(100)-oriented orthorhombic Ru2ScKO6 surface (Imm2, No. 44), 5.6 Å slab by PBEsol (remark: doubtful) => surface energy 0.81 J/m2